tetragonal Br5CsMnRb2 [I4/mcm] was studied in r2SCAN+U+rVV10, where its calculated band gap equals 4.26 eV.
Within r2SCAN+rVV10, triclinic C20H22CdN8O6 [P-1] is found to have a Cd 4d orbital occupancy per atom of 9.9, an occupied Cd 4d band centre relative to the VBM of -6.87 eV, a C 2p orbital occupancy per atom of 2.7, an occupied C 2p band centre relative to the VBM of -5.15 eV, an O 2p orbital occupancy per atom of 4.5 and an occupied O 2p band centre relative to the VBM of -3.56 eV.
Mg2MnSc3S8 [C2/m] was studied in r2SCAN, where its μ_Mn equals 3.76 μB.
Within r2SCAN, orthorhombic Ag5As [Cmmm] is found to have an Ag 4d orbital occupancy per atom of 9.9, an occupied Ag 4d band center relative to the Fermi level of -4.68 eV, an As 4s orbital occupancy per atom of 1.9, an occupied As 4s band center relative to the Fermi level of -10.74 eV, an As 4p orbital occupancy per atom of 4.0 and an occupied As 4p band center relative to the Fermi level of -3.22 eV.
Within r2SCAN, monoclinic NiPtSb2Sc2 [Pm] is found to have a volume of 20.1 A^3/atom.
monoclinic Fe4La3O12Y [Pm] was studied in r2SCAN+U shifted to the HSE06 gap, where its refractive index along the b axis at 589 nm equals 2.29, its 589 nm refractive index for polarization 26° off the c-axis equals 2.31 and its refractive index at 589 nm in a direction 27° from the a axis equals 2.32.
Y7Pd2Se2 [Imm2] was studied in r2SCAN, where its Y–Pd nearest-neighbor distance equals 2.84 Å and its Y–Se nearest-neighbor distance equals 2.99 Å.
Within r2SCAN, Sm2Si2O7 [P-1] is found to have an elastic constant C11 of 174 GPa, an elastic constant C12 of 63.4 GPa, an elastic constant C13 of 45.6 GPa, an elastic constant C22 of 178 GPa, an elastic constant C23 of 74.5 GPa and an elastic constant C33 of 178 GPa.
Within r2SCAN, tetragonal Ni4Rh5 [I4/mmm] is found to have a plasma energy of 4.94 eV, a root mean square (RMS) electron velocity on the Fermi surface of 3.47 ×10⁵ m/s, a figure of merit ρ_0λ of 8.30 ×10⁻¹⁶ Ω m², a minimum plasma frequency of 4.83 eV, a largest principal value of ω_p of 5.15 eV and a product of bulk resistivity and mean free path (ρ_0λ) along the optimal axis of 7.32 ×10⁻¹⁶ Ω m².
Within HSE06, orthorhombic CaCuSe2TeY [Cmcm] is found to have a calculated direct gap E_g^dir of 1.47 eV, a calculated band gap with SOC of 1.36 eV and a calculated direct band gap with SOC of 1.38 eV.
Within r2SCAN shifted to the HSE06 gap with spin–orbit coupling, orthorhombic BiLaSe3 [Cmcm] is found to have a calculated absorption onset relative to the band gap of 0.20 eV, a threshold energy for direct absorption of 10 per micrometer of 1.73 eV, an α_dir(589 nm) of 24 per μm and an ideal solar cell efficiency η (thickness L = 0.5 μm, direct absorption) of 13.0 %.
Within r2SCAN, monoclinic Cu2F9PbTl3 [C2/m] is found to have an electron effective mass at 13° from the normal to the bc plane of 18 mₑ, an electron effective mass along b of 23 mₑ and a conduction-band effective mass at 13° from the c axis of 27 mₑ.
Within r2SCAN, triclinic Au5Pd4Sc [P-1] is found to have a N(E_F) with SOC of 0.31 per eV per atom.
Within r2SCAN, tetragonal Al2BaSn2 [P4/nmm] is found to have a R(450 nm) of 63 %, a R(550 nm) of 58 %, a R(633 nm) of 54 % and a R(650 nm) of 54 %.
Within HSE06, orthorhombic CoF5Rb2 [Pmmm] is found to have a calculated direct gap E_g^dir of 4.10 eV.
Within r2SCAN+rVV10, monoclinic C18H8N5S2 [P2_1/m] is found to have a formation energy from the elements of 0.23 eV per atom.
Within r2SCAN, tetragonal AuGa4Ir3Sr2 [P-4m2] is found to have a spectral extent of optical hyperbolicity of 0.00 eV and an absorptive part ε_2 of the interband dielectric function averaged from 800 to 2500 nm of 45.
Within r2SCAN, triclinic FeLi4NbO12Po2 [P1] is found to have an O 2p orbital occupancy per atom of 5.0 and an occupied O 2p band centre relative to the VBM of -2.62 eV.
orthorhombic AuBa3Bi3 [Imm2] was studied in r2SCAN+rVV10, where its Ba 5p orbital occupancy per atom equals 6.0, its occupied Ba 5p band center relative to the Fermi level equals -14.30 eV, its Au 5d orbital occupancy per atom equals 9.8, its occupied Au 5d band center relative to the Fermi level equals -4.75 eV, its Bi 6s orbital occupancy per atom equals 1.9 and its occupied Bi 6s band center relative to the Fermi level equals -10.81 eV.
Within r2SCAN, tetragonal Al3InPt4Sr2 [P-4m2] is found to have a principal component of the electric field gradient at the strontium site of 2.40 ×10²¹ V/m², a (V_xx − V_yy)/V_zz at the Sr site of 0.21, a Sr quadrupolar coupling magnitude of 17.7 MHz, a highest NQR transition frequency for Sr of 2.94 MHz, a principal component of the electric field gradient at the indium site of 1.37 ×10²¹ V/m² and a (V_xx − V_yy)/V_zz at the In site of 0.00.
triclinic HfK2Ni2Se4 [P-1] was studied in r2SCAN, where its energy separation to the next valence band of the same spin equals 0.29 eV.
hexagonal La2Ni2Te [P-6m2] was studied in r2SCAN+rVV10, where its formation energy from the elements equals -0.85 eV per atom.
trigonal AgO6TaTe [P-31c] was studied in r2SCAN, where its Te–O nearest-neighbor distance equals 1.94 Å, its Ta–O nearest-neighbor distance equals 2.00 Å and its Ag–O nearest-neighbor distance equals 2.51 Å.
orthorhombic Ga6S15Sr5Zn [Ama2] was studied in r2SCAN, where its energy separation between the two highest valence bands equals 0.00 eV.
tetragonal AlAu2GaY [P4/nmm] was studied in r2SCAN, where its colour parameter L* equals 79, its redness (a*) equals 1, its CIELAB b* (+ yellow, − blue) equals 9 and its metric chroma C*_ab equals 9.
Within r2SCAN, orthorhombic NiY2 [Pnma] is found to have a principal component of the electric field gradient at the nickel site of 4.74 ×10²¹ V/m², a (V_xx − V_yy)/V_zz at the Ni site of 0.07, a Ni quadrupolar coupling magnitude of 18.6 MHz and a highest NQR transition frequency for Ni of 9.30 MHz.
Within r2SCAN, Mg5Ag [P-62m] (remark: metallic, and in good metals electrons carry most of the heat) is found to have a Pugh ratio (K/G) of 1.50, a longitudinal sound velocity of 5.40 km/s, a transverse sound velocity of 3.21 km/s, a Debye sound velocity v_D of 3.55 km/s, a Debye temperature of 386 K and a κ_min of 0.87 W m⁻¹ K⁻¹.
monoclinic CuPdTe4 [P2/m] was studied in r2SCAN+rVV10, where its calculated band gap equals 0.00 eV.
defect chalcopyrite Al2HgTe4 was studied in r2SCAN+rVV10, where its Hg 5d orbital occupancy per atom equals 10, its occupied Hg 5d band centre relative to the VBM equals -6.65 eV, its Al 3p orbital occupancy per atom equals 1.8, its Te 5s orbital occupancy per atom equals 1.7, its occupied Te 5s band centre relative to the VBM equals -10.79 eV and its Te 5p orbital occupancy per atom equals 4.5.
monoclinic In2SbSnTe4 [P2/m] was studied in r2SCAN+rVV10, where its interband contribution to ε_2 at 3 eV equals 14 and its interband contribution to ε_2 at 5 eV equals 2.9.
Within r2SCAN, Sc2PtAu6 [C2/m] is found to have a plasma energy of 4.30 eV, a root mean square (RMS) electron velocity on the Fermi surface of 5.92 ×10⁵ m/s, a figure of merit ρ_0λ of 16.9 ×10⁻¹⁶ Ω m², a minimum plasma frequency of 3.97 eV, a largest principal value of ω_p of 4.72 eV and a product of bulk resistivity and mean free path (ρ_0λ) along the optimal axis of 14.6 ×10⁻¹⁶ Ω m².
monoclinic AgCuGeSe3 [Cc] was studied in r2SCAN shifted to the HSE06 gap, where its static refractive index n(0) equals 3.77, its ε_∞ equals 14.2, its optical constant n at 589 nm equals 2.97, its Δn (long-wavelength limit) equals 0.322, its birefringence Δn at 589 nm equals 0.505 and its threshold energy for direct absorption of 1 per micrometer equals 0.46 eV.